DFT results

compound & system & theory & remark & result \\
\hline
SiGe (F-43m) with Sn on 0.926% of the Si sites (2.2×10²⁰ cm⁻³) & ordered alloy, periodic array of neutral dopants, at the undoped r2SCAN lattice, no spin-orbit coupling & r²SCAN & not checked against measurements & shift of the valence band edge on doping (aligned at the host's cores) 0.009 eV; spectral weight kept by the valence band edge 99 %; share of the valence band edge on Sn 1.0 %; shift of the conduction band edge on doping (aligned at the host's cores) 0.001 eV; spectral weight kept by the conduction band edge 100 %; share of the conduction band edge on Sn 0.6 % \\
2H-phase MoSe$_{2}$ (P63/mmc) with 12.5% substitution of V for Mo (dopant density 2.0×10²¹ cm⁻³) & neutral dopants periodically arranged in the layered bulk, cell fixed to the undoped r2SCAN+rVV10 one, spin-orbit interaction omitted & r2SCAN on r2SCAN+rVV10 geometries & not checked against measurements & shift of the valence band edge on doping (aligned at the host's cores) 0.205 eV; spectral weight kept by the valence band edge 85 %; share of the valence band edge on V 20 %; spin splitting of the valence band edge (minority minus majority) 0.176 eV; shift of the conduction band edge on doping (aligned at the host's cores) 0.090 eV; spectral weight kept by the conduction band edge 96 % \\
H-doped β-Ga$_{2}$O$_{3}$ (C2/m, 1.67% of O sites substituted, 9.5×10²⁰ cm⁻³) & charge-neutral periodic doping, site bonded to 3 gallium atoms (1 tetrahedral), cell fixed to the undoped r2SCAN lattice, dopant site symmetry m, no spin-orbit interaction & r²SCAN & not checked against measurements; another form is close in energy, and other methods may prefer it & shift of the valence band edge on doping (aligned at the host's cores) -0.028 eV; spectral weight kept by the valence band edge 93 %; share of the valence band edge on H 0.1 %; shift of the conduction band edge on doping (aligned at the host's cores) 0.100 eV; spectral weight kept by the conduction band edge 95 %; share of the conduction band edge on H 1.1 % \\
InAs (F-43m) with Be on 3.12% of the In sites (5.6×10²⁰ cm⁻³) & periodic array of neutral dopants, at the undoped r2SCAN+rVV10 lattice, no spin-orbit coupling & TASK on r2SCAN geometries & not checked against measurements & shift of the valence band edge on doping (aligned at the host's cores) 0.033 eV; spectral weight kept by the valence band edge 98 %; share of the valence band edge on Be 0.3 %; shift of the conduction band edge on doping (aligned at the host's cores) 0.067 eV; spectral weight kept by the conduction band edge 100 %; share of the conduction band edge on Be 1.1 % \\
Al-doped β-Ga$_{2}$O$_{3}$ (C2/m, 2.5% of Ga sites substituted, 9.5×10²⁰ cm⁻³) & r2SCAN cell dimensions of the dopant-free crystal, periodic neutral dopants on 6-coordinate sites with O ligands, local point group m, spin-orbit effects excluded & TASK on r2SCAN geometries & not checked against measurements; another form is close in energy, and other methods may prefer it & shift of the valence band edge on doping (aligned at the host's cores) 0.011 eV; spectral weight kept by the valence band edge 99 %; share of the valence band edge on Al 0.0 %; shift of the conduction band edge on doping (aligned at the host's cores) 0.029 eV; spectral weight kept by the conduction band edge 100 %; share of the conduction band edge on Al 0.4 % \\
P-4m2 Si$_{3}$Ge with 7.5×10²⁰ Sb atoms/cm³ occupying 2.08% of the Si positions & ordered alloy, periodic array of neutral dopants, site beside 2 Si and 2 Ge, at the undoped r2SCAN lattice, site symmetry mm2, no spin-orbit coupling & HSE06 on r2SCAN geometries & not checked against measurements; another form is close in energy, and other methods may prefer it & shift of the valence band edge on doping (aligned at the host's cores) -0.040 eV; spectral weight kept by the valence band edge 99 %; share of the valence band edge on Sb 2.9 %; shift of the conduction band edge on doping (aligned at the host's cores) -0.086 eV; spectral weight kept by the conduction band edge 99 %; share of the conduction band edge on Sb 3.5 % \\
Ta-substituted 2H-MoSe$_{2}$ (P63/mmc, 3.12% of Mo replaced, N_Ta = 5.0×10²⁰ cm⁻³) & neutral dopants periodically arranged in the layered bulk, cell fixed to the undoped r2SCAN+rVV10 one, spin-orbit interaction omitted & TASK on r2SCAN+rVV10 geometries & not checked against measurements & shift of the valence band edge on doping (aligned at the host's cores) 0.061 eV; spectral weight kept by the valence band edge 95 %; share of the valence band edge on Ta 2.7 %; shift of the conduction band edge on doping (aligned at the host's cores) 0.024 eV; spectral weight kept by the conduction band edge 97 %; share of the conduction band edge on Ta 0.3 % \\
β-Ga$_{2}$O$_{3}$ (space group C2/m) doped with 3.2×10²¹ cm⁻³ In (8.33% substitution on the Ga sublattice) & neutral dopant in a periodic supercell, site coordinated by 6 O, undoped r2SCAN lattice parameters, without SOC & HSE06 on r2SCAN geometries & not checked against measurements & shift of the valence band edge on doping (aligned at the host's cores) -0.032 eV; spectral weight kept by the valence band edge 94 %; share of the valence band edge on In 0.8 %; shift of the conduction band edge on doping (aligned at the host's cores) 0.011 eV; spectral weight kept by the conduction band edge 99 %; share of the conduction band edge on In 6.4 % \\
3C polytype of SiC (F-43m) with bismuth substituting for 3.12% of the silicon at a dopant density of 1.5×10²¹ cm⁻³ & periodic dopants in the neutral charge state, lattice vectors of the r2SCAN-relaxed undoped host, spin-orbit effects omitted & r²SCAN & not checked against measurements & shift of the valence band edge on doping (aligned at the host's cores) -0.059 eV; spectral weight kept by the valence band edge 96 %; share of the valence band edge on Bi 1.7 %; shift of the conduction band edge on doping (aligned at the host's cores) -0.038 eV; spectral weight kept by the conduction band edge 97 %; share of the conduction band edge on Bi 5.2 % \\
P-4m2 Si$_{3}$Ge with 7.5×10²⁰ B atoms/cm³ occupying 6.25% of the Ge positions & ordered alloy, neutral dopants in a periodic supercell, undoped r2SCAN lattice parameters, without SOC & HSE06 on r2SCAN geometries & not checked against measurements & shift of the valence band edge on doping (aligned at the host's cores) 0.105 eV; spectral weight kept by the valence band edge 99 %; share of the valence band edge on B 2.0 %; shift of the conduction band edge on doping (aligned at the host's cores) 0.077 eV; spectral weight kept by the conduction band edge 95 %; share of the conduction band edge on B 0.6 % \\
2H-MoSe2 (P63/mmc) with Re on 2% of the Mo sites (3.2×10²⁰ cm⁻³) & bulk layered crystal, periodic array of neutral dopants, at the undoped r2SCAN+rVV10 lattice, no spin-orbit coupling & r2SCAN on r2SCAN+rVV10 geometries & not checked against measurements & shift of the valence band edge on doping (aligned at the host's cores) -0.018 eV; spectral weight kept by the valence band edge 99 %; share of the valence band edge on Re 1.0 %; shift of the conduction band edge on doping (aligned at the host's cores) -0.031 eV; spectral weight kept by the conduction band edge 95 %; share of the conduction band edge on Re 6.6 % \\
ZnO (P63mc) with F on 2.78% of the O sites (1.2×10²¹ cm⁻³) & periodic array of neutral dopants, at the undoped r2SCAN lattice, no spin-orbit coupling & LAK on r2SCAN geometries & not checked against measurements & shift of the valence band edge on doping (aligned at the host's cores) -0.019 eV; spectral weight kept by the valence band edge 92 %; share of the valence band edge on F 0.1 %; shift of the conduction band edge on doping (aligned at the host's cores) -0.079 eV; spectral weight kept by the conduction band edge 99 %; share of the conduction band edge on F 0.7 % \\